DFT results

loss of a C atom from CH3C(O)2CHC(C)O* to the Rh(100) surface, leaving CH3C(O)2CHCO* + C* by rev-vdW-DF2 → length of the breaking C-C bond at the TS 1.86 Å, modulus of the imaginary harmonic frequency of the transition structure on a rigid slab 403 cm⁻¹, q_Bader(ads) at the TS -1.40 e, ZPVE correction to the forward barrier height -0.07 eV